Crystal, Space group, Method, Result
C26H18F8N4O8, P-1, r2SCAN+rVV10, electron effective mass me* (17° off the b-axis) 3.8 m₀; electron effective mass in a direction tilted 18 degrees from the a axis 6.6 m₀
BaNiIr2, R3m, r²SCAN, net magnetic moment μ 0.00 Bohr magnetons per atom
Fe5Co2, R-3m, r²SCAN, first-neighbor distance r(Fe–Co) 2.44 Å; distance between nearest iron atoms 2.44 Å
Na2ZnBr4, Pnma, r2SCAN+rVV10, "density of states effective mass for electrons 0.38 m₀; effective conduction band density of states (300 K) 5.9e+18 cm⁻³; energy difference between the first and second conduction bands 0.62 eV; hole effective mass 2.7 m₀; m*_DOS,h 3.2 m₀; VB effective density of states at 300 K 1.5e+20 cm⁻³"
PdVS2, R3m, r²SCAN, free-carrier plasma energy without interband screening 2.53 eV; lowest bulk plasmon energy 6.03 eV; interband transition threshold 0.50 eV; absorptance averaged over the solar spectrum in the opaque limit 54 %; fraction of daylight transmitted by a 10-nm-thick film 28 %; width of the hyperbolic frequency range 0.00 eV
Ba2Zn17, R-3m, r²SCAN, Ba 5d partial density of states at the Fermi level per eV per Ba atom 0.85; Zn 3d partial density of states at the Fermi level per eV per Zn atom 0.006
SrOsCl6, R-3m, HSE, "theoretical smallest direct band-gap energy Eg,dir 1.76 eV"
Ag2Mn2Fe(PO4)3, C2, HSE, "theoretical smallest direct band-gap energy Eg,dir 1.89 eV"
ScPd2Zn9, R-3m, r²SCAN, "unscreened plasma frequency 3.39 eV; RMS Fermi velocity 4.87 ×10⁵ m/s; electrical resistivity times electron MFP 22.5 ×10⁻¹⁶ Ω m²; smallest principal plasma frequency 2.61 eV; ωp,max 3.72 eV; resistivity scaling figure of merit ρλ for the best axis 18.9 ×10⁻¹⁶ Ω m²"
IrPtIn2, P4/mmm, r²SCAN, absorption cross section per unit volume of a small sphere in water from 400 to 700 nm 17 μm²/μm³; absorption cross section per unit volume of a small sphere in water from 700 to 1350 nm 6.8 μm²/μm³
Y6Sb3AsSe2, C2/m, r2SCAN+rVV10, Y 4d orbital occupancy per atom 2.0; Sb 5s orbital occupancy per atom 1.5; occupied Sb 5s band center relative to the Fermi level -9.80 eV; Sb 5p orbital occupancy per atom 3.9; occupied Sb 5p band center relative to the Fermi level -2.86 eV; As 4s orbital occupancy per atom 1.5
Li6NI3, I4/m, r²SCAN, first-neighbor distance r(Li–N) 1.92 Å; first-neighbor distance r(Li–I) 2.86 Å
CsRb2AcF6, C2/m, r²SCAN, hole mass 4° off the bc-plane normal 3.7 m₀; effective hole mass along a direction tilted 4° from the c axis 12 m₀; b-axis hole effective mass 18 m₀
Ca2HfTaP4, P2/m, r²SCAN, density of states at the Fermi energy 0.27 per eV per atom
RbYGeSe3, P21/m, r2SCAN+rVV10, b-axis hole effective mass 0.43 m₀; hole effective mass along [101] 1.1 m₀; hole mass mh at 14 degrees from [10−1] 48 m₀
NiCrAsO6, P42nm, r2SCAN+U, zz component of the Ni electric-field-gradient tensor in its principal axis system 0.76 ×10²¹ V/m²; ηQ(Ni) 0.04; size of the Ni NMR quadrupolar coupling CQ 2.97 MHz; highest nuclear quadrupole resonance frequency of nickel 1.49 MHz; zz component of the Cr electric-field-gradient tensor in its principal axis system -6.91 ×10²¹ V/m²; ηQ(Cr) 0.11